Simulation summary

Formula & Space group & Theory & Cd–neighbour distance averaged over the 4 closest atoms [Å] \\
\hline
Mg2Cd4S4TeSe & #8 & r2SCAN & 2.607 \\